{"formula": "Ta2AsPO10", "sg": "C2", "xc": "r2SCANh", "remark": "doubtful: it includes the strain energy of another functional's geometry", "TaPO5–TaAsO5 mixing energy (C2/c endmembers as reference) [meV/atom]": 4.158}